First-principles data

r²SCAN gives an interstitial Ni atom (Ni_{i}) in InAlO2 in R-3m (remark: may include the filling of a band) a binding energy of a single interstitial Ni atom of -2.35 eV.